Simulation summary

Task: estimate the r2SCAN result for an O atom (bonded to 1 In, 1 Ga and 1 Zn; to 2 In, 1 Ga and 1 Zn without the defect; 2.84 Å from the defect) at an O vacancy holding two H (charge 0; as two H on metals; the missing O was bonded to 2 Ga and 1 Zn; nearest metals Zn at 1.8 Å, Ga at 2.0 Å, Ga at 2.2 Å, In at 3.6 Å and Zn at 3.7 Å) in non-crystalline InGaZnO4 formed by cooling at 270 kelvin per picosecond (remark: such values missed their lab check; a learned potential made the glass; includes a lasting rearrangement of the glass).
Answer: quadrupole coupling C_Q of ¹⁷O 4.77 MHz and field-gradient asymmetry η 0.52